DFT results

PBEsol, quasi-harmonic to first order run on GdRh3B2 (space group P6/mmm) finished: thermal pressure coefficient at 300 K by PBEsol = 6.37 MPa/K, thermal expansion along a at 300 K by PBEsol = -3.5 10⁻⁶/K, thermal expansion along b at 300 K by PBEsol = -3.5 10⁻⁶/K, thermal expansion along c at 300 K by PBEsol = 35.9 10⁻⁶/K